First-principles data

## Sn5P6O24 [R3, rhombohedral]
DFT-r2SCAN results
bulk modulus K: 64 GPa